| Crystal | System | Method | Remark | E_vac − E_CBM [eV] |
|---|---|---|---|---|
| WTe2 | sheet, -0.8% biaxial strain in its plane | PBE0@PBE | - | 2.86 |
| ZrSSe | two-dimensional (2D) nanosheet | HSE06 hybrid DFT | doubtful | 4.87 |
| InSbSeTe2 | two-dimensional (2D) nanosheet, lattice parameters set to BiSbSeTe2 values | WC | doubtful | 4.89 |
| As2S3 (arsenic trisulfide) | two-dimensional (2D) nanosheet | HSE06@PBE | - | 3.48 |
| ZrSe2 | sheet, on the lattice of PtSe2 | DFT (PBE) | - | 5.29 |
| AgCrP2Se6 | two-dimensional (2D) nanosheet, +3.6% in-plane uniaxial strain perpendicular to the shortest lattice vector | r2SCAN meta-GGA | - | 4.56 |
| SnSb2Te4 | sheet, -1.5% biaxial strain in its plane | DFT (PBE) | - | 4.09 |
| MoS2 (molybdenum disulfide) | two-dimensional (2D) nanosheet | r2SCAN meta-GGA | - | 4.40 |
| GeBiSbS4 | two-dimensional (2D) nanosheet | HSE06@PBE | doubtful | 4.79 |
| InS (indium monosulfide) | two-dimensional (2D) nanosheet | r2SCAN meta-GGA | - | 4.25 |
| BiSbS3 | two-dimensional (2D) nanosheet | DFT (PBEsol) | - | 5.27 |
| PtPdS4 | sheet, -1.5% biaxial strain in its plane | DFT (PBE) | - | 5.06 |
| SnO (tin monoxide) | two-dimensional (2D) nanosheet | DFT-LDA | - | 2.53 |
| HgZnCl4 | two-dimensional (2D) nanosheet, +3% in-plane uniaxial strain perpendicular to the shortest lattice vector | r²SCAN+rVV10 | - | 4.96 |
| Bi3SbTe6 | sheet, +0.5% biaxial strain in its plane | HSE06@PBE | - | 4.19 |
| In2Se3 | sheet | DFT (PBEsol) | - | 5.76 |